Calculated properties

When oxygen vacancy in TiN(001)/a-HfO$_{2}$/TiN(001) stack (+5.2 O/nm²) (6.1 angstrom from the electrode's outer atomic plane at interface no. 1, inside non-crystalline HfO$_{2}$, bonding partners 3 Hf, 8.6×10¹³ per square centimetre) is calculated with HSE (remark: one site in one model; includes a wider rearrangement of the stack; a lone defect's would differ; not checked against measurements), the defect formation energy at the electrode Fermi level, referenced to O$_{2}$ molecules is 3.38 eV, the energy to scavenge this O into the electrode by exchange with an inner N, which moves towards or into the interface (ΔE < 0 favourable) is 4.05 eV and the O transfer energy from this site to the nearer interface (negative = favourable) is 1.83 eV.

When Si-substituted Al site in an a-Al$_{2}$O$_{3}$ layer stack contacted by TiN(001) electrodes (3.0 Å from the electrode surface plane at interface 1, coordinated by 4 O, 8.6×10¹³ cm⁻²) is calculated with HSE (remark: one site in one model; includes a wider rearrangement of the stack; a hybrid's energy for a metal is a doubtful reference; not checked against measurements), the formation energy at the electrode's Fermi level (against Si and fcc Al) is 2.47 eV.

When O_i in an m-HfO$_{2}$(001) stack with Ti$_{3}$AlC(001) electrodes on both sides (located in the electrode at a distance of 4.1 Å from interface #1, areal concentration 7.5×10¹³ cm⁻²) is calculated with LAK (remark: one site in one model; not checked against measurements), the defect formation energy at the electrode Fermi level, referenced to O$_{2}$ molecules is -3.85 eV.

When an O vacancy in a stack of monoclinic HfO$_{2}$(010) sandwiched between W(110) electrodes (3-fold Hf-coordinated site in m-HfO$_{2}$, 7.0 Å from the electrode's outermost plane at interface 2, 9.4×10¹³ cm⁻²) is calculated with LAK (remark: one site in one model; includes a wider rearrangement of the stack; far spins add noise; not checked against measurements), the defect formation energy at the electrode Fermi level, referenced to O$_{2}$ molecules is 6.84 eV, the gettering energy of this site's O into interior interstitial sites of the electrode (negative = favorable) is 7.64 eV and the O transfer energy from this site to the nearer interface (negative = favourable) is 2.56 eV.

We ran r²SCAN on Al on Hf's site in a stack of amorphous HfO2 and amorphous SiO2 between TiN(001) electrodes with 1.7 more O per nm² (2.4 Å from the electrode's outer plane at interface 1 (with the amorphous HfO2), at a site bonded to 1 N + 6 O, 8.6×10¹³ per cm²) (remark: one site in one model; not checked against measurements) and found that its defect formation energy, Fermi level at that of the electrode, fcc Al and hcp Hf references is 1.37 eV.

We ran LAK on the O site occupied by N in a stack of amorphous HfO$_{2}$ between two TaN(001) contacts with an extra 4.8 O per nm² (9.0 angstrom from the electrode's outer atomic plane at interface no. 1, inside non-crystalline HfO$_{2}$, bonding partners 3 Hf, 8.0×10¹³ per square centimetre) (remark: one site in one model; not checked against measurements) and found that its formation energy at the Fermi energy of the electrode, using N$_{2}$ and O$_{2}$ molecules as chemical potential references is 3.57 eV.

When an O-site vacancy in a stack of orthorhombic Hf$_{0.5}$Zr$_{0.5}$O$_{2}$ between two TiN(111) contacts with O added at an areal density of 5.6 nm⁻² (in orthorhombic Hf$_{0.5}$Zr$_{0.5}$O$_{2}$, 6.7 Å from the outermost electrode plane at interface 2, site coordinated by 2 Hf and 2 Zr, 6.3×10¹³ cm⁻²) is calculated with LAK (remark: one site in one model; not checked against measurements), the defect formation energy at the electrode Fermi level, referenced to O$_{2}$ molecules is 6.40 eV, the gettering energy of this site's O into interior interstitial sites of the electrode (negative = favorable) is 7.87 eV, the ΔE$_{scav}$ for O from this site into a N vacancy already present in the electrode (< 0 favourable) is 1.56 eV and the O transfer energy from this site to the nearer interface (negative = favourable) is 2.67 eV.

When N on O's site in a stack of monoclinic HfO2(010) between Mo(110) electrodes (9.7 Å from the electrode's outer plane at interface 1, in the monoclinic HfO2, at a site bonded to 3 Hf, 9.4×10¹³ per cm²) is calculated with HSE (remark: one site in one model; not checked against measurements), the formation energy at the Fermi energy of the electrode, using N$_{2}$ and O$_{2}$ molecules as chemical potential references is 3.59 eV.

We ran GGA-PBEsol on F_i in a stack of amorphous SiO$_{2}$ between Ru(0001) electrodes at 1.1 excess O per square nanometre (1.7 angstrom from the electrode's outer atomic plane at interface no. 1, 10.5×10¹³ per square centimetre) (remark: one site in one model; not checked against measurements) and found that its defect formation energy at the electrode Fermi level, referenced to F$_{2}$ molecules is -3.18 eV.

We ran LAK on interstitial H in a stack of orthorhombic Hf0.5Zr0.5O2 between W(001) electrodes with 6.0 more O per nm² (8.5 Å from the electrode's outer plane at interface 2, in the orthorhombic Hf0.5Zr0.5O2, 7.5×10¹³ per cm²) (remark: one site in one model; only one void was searched; not checked against measurements) and found that its defect formation energy at the electrode Fermi level, referenced to H$_{2}$ molecules is 1.10 eV.

When interstitial nitrogen in a stack of amorphous HfO$_{2}$ sandwiched between Pt(111) electrodes (0.9 angstrom from the electrode's outer atomic plane at interface no. 1, 9.9×10¹³ per square centimetre) is calculated with GGA-PBEsol (remark: one site in one model; not checked against measurements), the defect formation energy at the electrode Fermi level, referenced to N$_{2}$ molecules is 0.14 eV.

We ran LAK on an O vacancy in an W(110)/amorphous Al$_{2}$O$_{3}$/W(110) stack with 6.2 more O per nm² (3.8 angstrom from the electrode's outer atomic plane at interface no. 1, inside non-crystalline Al$_{2}$O$_{3}$, bonding partners 3 Al, 8.8×10¹³ per square centimetre) (remark: one site in one model; only metastable here; includes a wider rearrangement of the stack; not checked against measurements) and found that its defect formation energy at the electrode Fermi level, referenced to O$_{2}$ molecules is 6.68 eV, its gettering energy of this site's O into interior interstitial sites of the electrode (negative = favorable) is 7.47 eV and its O transfer energy from this site to the nearer interface (negative = favourable) is 2.38 eV.

When Ti on Al's site in a stack of amorphous Al2O3 between Mo(110) electrodes with 6.2 more O per nm² (2.3 Å from the electrode's outer plane at interface 1, at a site bonded to 5 O, 8.9×10¹³ per cm²) is calculated with HSE (remark: one site in one model; includes another atom's leaving its site; includes a wider rearrangement of the stack; a hybrid's energy for a metal is a doubtful reference; not checked against measurements), the formation energy at the electrode's Fermi level (against hcp Ti and fcc Al) is -0.35 eV.

When platinum-electrode stack, Pt(111)/a-Al$_{2}$O$_{3}$/Pt(111), with one oxygen vacancy (9.0 angstrom from the electrode's outer atomic plane at interface no. 2, inside non-crystalline Al$_{2}$O$_{3}$, bonding partners 3 Al, 9.9×10¹³ per square centimetre) is calculated with LAK (remark: one site in one model; includes a wider rearrangement of the stack; run without spin; not checked against measurements), the defect formation energy at the electrode Fermi level, referenced to O$_{2}$ molecules is 2.72 eV, the gettering energy of this site's O into interior interstitial sites of the electrode (negative = favorable) is 3.61 eV and the O transfer energy from this site to the nearer interface (negative = favourable) is 1.52 eV.

We ran LAK on H interstitial in a stack of amorphous ZrO$_{2}$ between two TiN(001) electrodes (z = 8.4 Å from the electrode's outer plane, interface 1, within a-ZrO$_{2}$, 8.6×10¹³ cm⁻²) (remark: one site in one model; includes a wider rearrangement of the stack; only one void was searched; not checked against measurements) and found that its defect formation energy at the electrode Fermi level, referenced to H$_{2}$ molecules is -0.72 eV.

We ran r²SCAN on Ta substituting for Hf in a TaC(001)/monoclinic HfO$_{2}$(001)/TaC(001) stack (3.3 Å from the electrode's outer plane at interface 1, in the monoclinic HfO2, at a site bonded to 1 C + 5 O, 7.5×10¹³ per cm²) (remark: one site in one model; the defect moves or rebonds away from this site; includes another atom's leaving its site; includes a wider rearrangement of the stack; not checked against measurements) and found that its formation energy at the electrode's Fermi level (against bcc Ta and hcp Hf) is 1.56 eV.